DFT results

MACE-MPA-0 (machine-learned potential) gives SrCaHf2O6 in Fm-3m (remark: without LO-TO splitting) a highest-frequency Γ mode without LO–TO splitting of 853 cm⁻¹.
DFT (PBEsol) gives Na3As in Fm-3m, cubic (remark: without LO-TO splitting) a highest-frequency Γ mode without LO–TO splitting of 180 cm⁻¹.
SevenNet-0 (machine-learned potential) predicts that ZrSi5C6 in P3m1, trigonal (remark: without LO-TO splitting) has a highest-frequency Γ mode without LO–TO splitting of 847 cm⁻¹.
PET-OMat-S (machine-learned potential) gives Cu4BN2Cl in P4/mmm (remark: without LO-TO splitting) a highest-frequency Γ mode without LO–TO splitting of 1426 cm⁻¹.